DFT results

Formula; Case; Method; Remark; 0 K thermochemical threshold energy [eV]
gas-phase dissociative ionization e⁻ + BMe2(NMe3) → BMe(NMe3) + CH3⁺ + 2 e⁻; -; CCSD(T)//ωB97X-D3(BJ); not checked against measurements; 13.42
gas-phase dissociative electron attachment e⁻ + tBuSH → tBu⁻ + SH; parent molecule: tert-butanethiol; PBE0-D3(BJ)//ωB97X-D3(BJ); not checked against measurements; 3.14
gas-phase dissociative ionization e⁻ + BMe(OiPr) → BMe⁺ + OiPr + 2 e⁻; -; B2GP-PLYP-D3(BJ)//ωB97X-D3(BJ); not checked against measurements; 13.48
dissociative electron capture by gaseous SOF4 to give SOF3 + F⁻; -; PBE0-D3(BJ)//ωB97X-D3(BJ); not checked against measurements; 0.30
gas-phase dissociative ionization e⁻ + TiCp(NMe2) → TiCp⁺ + NMe2 + 2 e⁻; -; ωB97M-V//ωB97X-D3(BJ); not checked against measurements; 9.08
the gas-phase dissociative electron attachment e⁻ + LaEtCl2 → LaCl2⁻ + C2H5; -; r2SCAN-D4//ωB97X-D3(BJ); not checked against measurements; 1.31
TiF4⁻ + PH3 channel of dissociative attachment to TiF4(PH3) in the gas phase; -; B2GP-PLYP-D3(BJ)//ωB97X-D3(BJ); not checked against measurements; -1.37
dipolar dissociation (DD) channel e⁻ + NbF4(NCO) → F⁻ + [NbF3(NCO)]⁺ + e⁻ (gas phase); -; ωB97M-V//ωB97X-D3(BJ); not checked against measurements; 9.57
the gas-phase dissociative ionization e⁻ + W(NH2)3 → W(NH2)2 + NH2⁺ + 2 e⁻; -; r2SCAN-D4//ωB97X-D3(BJ); "not checked against measurements; a ground state's spin is unsure"; 15.11
dissociative electron ionisation of an isolated GeFBr molecule into GeBr⁺, atomic fluorine and 2 outgoing electrons; -; B2GP-PLYP-D3(BJ)//ωB97X-D3(BJ); not checked against measurements; 12.61
gas-phase ion-pair formation e⁻ + BCl3(NMe3) → BCl2(NMe3)⁺ + Cl⁻ + e⁻; -; r2SCAN-D4//ωB97X-D3(BJ); not checked against measurements; 6.50
gas-phase dissociative ionization e⁻ + tBuNHNH2 → CH3C(CH2)(CH3)NHNH2 + H⁺ + 2 e⁻; parent molecule: tert-butylhydrazine; CCSD(T)//ωB97X-D3(BJ); -; 17.91
dipolar dissociation (DD) channel e⁻ + GeF2(OH)2 → F⁻ + [GeF(OH)2]⁺ + e⁻ (gas phase); -; ωB97M-V//ωB97X-D3(BJ); not checked against measurements; 10.44
the gas-phase dissociative electron attachment e⁻ + PdH(acac) → Pd(acac) + H⁻; acac: acetylacetonato; PBE0-D3(BJ)//ωB97X-D3(BJ); not checked against measurements; 1.57
dissociative electron capture by gaseous CF3OCHF2 to give CF3OCHF + F⁻; parent molecule: difluoromethyl trifluoromethyl ether; ωB97M-V//ωB97X-D3(BJ); not checked against measurements; 1.96
gas-phase dissociative electron attachment e⁻ + nPrCHO → nPr + HCO⁻; parent molecule: butanal; B2GP-PLYP-D3(BJ)//ωB97X-D3(BJ); not checked against measurements; 3.23